| compound | system | method | remark | result |
|---|---|---|---|---|
| 2×1-reconstructed Si(100) slab with both atoms of every dimer singly H-terminated | surface Si atom (bonded to H and 2 Si, and to Al of the adsorbate; 0.2 Å above the adsorbate-free surface's top heavy atom) beside reacted AlHMe2 (inserted into a surface Si-Si bond), coverage 0.85 × 10¹⁴ cm⁻² | HSE06 ΔSCF on r²SCAN+rVV10 geometries | its lab check passed, but had no case like this; other products may be lower | Si 2p3/2 BE (vs. E_vac of the adsorbate-free surface, one-point calibration to experiment) 103.68 eV; Si 2p3/2 chemical shift referenced to the substrate's own Si 2p3/2 line -0.23 eV |
| amorphous SiO₂ surface at a coverage of 4.1 Si-CH₃ groups per nm² | surface Si atom (bonded to 2 O and C, and to O of the adsorbate; 1.8 Å below the adsorbate-free surface's top heavy atom) beside reacted tBuCOOH (turned into C6H13O2 (with CH3 from the slab, on Si)), coverage 0.69 × 10¹⁴ cm⁻² | HSE06 ΔSCF on r²SCAN+rVV10 geometries | its lab check passed, but had no case like this; one small patch, and a learned potential made the glass; other products may be lower | Si 2p3/2 BE (vs. E_vac of the adsorbate-free surface, one-point calibration to experiment) 107.04 eV; Si 2p3/2 chemical shift referenced to the substrate's own Si 2p3/2 line -1.07 eV |
| pristine (010) facet of Pnma NiSi (smallest lattice constant b) | surface Si atom (bonded to 4 Ni and Si, and to Br of the adsorbate; 0.1 Å above the adsorbate-free surface's top heavy atom) beside reacted SiBr4 (split into Br3Si (on Ni and Si) and Br (on Si)), coverage 0.89 × 10¹⁴ cm⁻² | RPBE ΔSCF on r²SCAN+rVV10 geometries | its lab check passed, but had no case like this; the thin slab distorts; the surface is metastable, as it has a lower form; other products may be lower | binding energy of the Si 2p3/2 photoemission line (zero at the Fermi level, calibrated using one measured line) 99.83 eV; Si 2p3/2 chemical shift referenced to the substrate's own Si 2p3/2 line 0.16 eV |
| bare Ir(111) surface | Si atom (in C4H13NSi2; bonded to N and 2 C, and to Ir of the surface; one of 2 alike) of reacted SiMe3(NHSiMe3) (split into C4H13NSi2 (on Ir) and 2 × CH3 (on Ir)), coverage 0.98 × 10¹⁴ cm⁻² | PBEsol ΔSCF on r²SCAN+rVV10 geometries | its lab check passed, but had no case like this; other products may be lower | binding energy of the Si 2p3/2 photoemission line (zero at the Fermi level, calibrated using one measured line) 100.31 eV |
| pristine β-Si₃N₄(0001) | surface Si atom (bonded to 3 N; 0.5 Å below the surface's top heavy atom; one of 9 alike) | HSE06 ΔSCF on r²SCAN+rVV10 geometries | its lab check passed, but had no case like this; the surface is metastable, as it has a lower form; less sure, as electrons probably drifted into a level that the hole pulls down | Si 2p3/2 BE (vs. E_vac, one-point calibration to experiment) 107.43 eV; Si 2p3/2 chemical shift referenced to the substrate's own Si 2p3/2 line 0.61 eV |
| Si-terminated bare CoSi₂(111) surface (outermost trilayer Si-Co-Si) | surface Si atom (bonded to 3 Co and 3 Si, and to F of the adsorbate; 0.1 Å below the adsorbate-free surface's top heavy atom) beside reacted CF3 (split into CF2 (on Co and Si) and F (on Si)), coverage 0.91 × 10¹⁴ cm⁻² | PBEsol ΔSCF on r²SCAN+rVV10 geometries | its lab check passed, but had no case like this; other products may be lower | binding energy of the Si 2p3/2 photoemission line (zero at the Fermi level, calibrated using one measured line) 99.89 eV; Si 2p3/2 chemical shift referenced to the substrate's own Si 2p3/2 line 0.31 eV |
| pristine C54 TiSi₂(001) | Si atom (in H7NSi3; bonded to 2 H and N, and to Si and Ti of the surface) of reacted trisilylamine (split into H8NSi3 (on Si and Ti) and H (on Si and Ti)), coverage 0.64 × 10¹⁴ cm⁻² | r²SCAN ΔSCF on r²SCAN+rVV10 geometries | its lab check passed, but had no case like this; the thin slab distorts; the surface is metastable, as it has a lower form; other products may be lower | binding energy of the Si 2p3/2 photoemission line (zero at the Fermi level, calibrated using one measured line) 100.63 eV; Si 2p3/2 chemical shift referenced to the substrate's own Si 2p3/2 line 1.66 eV; Si 2p3/2 core-level shift excluding final-state screening, relative to the same line of the substrate 1.00 eV; final-state term of ΔE_B(Si 2p3/2) relative to the substrate peak 0.66 eV |
| bare Mo(110) | Si atom (in C3H9Si; bonded to 3 C, and to 3 Mo of the surface) of the adsorbed product of the step SiHMe3 → SiMe3* + H*, coverage 0.89 per nm² | RPBE ΔSCF on r²SCAN+rVV10 geometries | its lab check passed, but had no case like this; the product may have lower forms | binding energy of the Si 2p3/2 photoemission line (zero at the Fermi level, calibrated using one measured line) 99.84 eV |
| bare monoclinic HfO2(-111) | Si atom (bonded to N and 3 C) of intact adsorbed SiMe3(NMe2), coverage 0.76 per nm² | PBEsol ΔSCF on r²SCAN+rVV10 geometries | its lab check passed, but had no case like this | Si 2p3/2 BE (vs. E_vac of the adsorbate-free surface, one-point calibration to experiment) 106.20 eV |
| O-precovered Ru(0001) (0.25 ML, hcp sites, 2×2) | Si atom (bonded to F and 3 C) of intact adsorbed SiMe3F, coverage 0.99 × 10¹⁴ cm⁻² | RPBE ΔSCF on r²SCAN+rVV10 geometries | its lab check passed, but had no case like this; the hole is probably overscreened in this small cell | binding energy of the Si 2p3/2 photoemission line (zero at the Fermi level, calibrated using one measured line) 101.60 eV |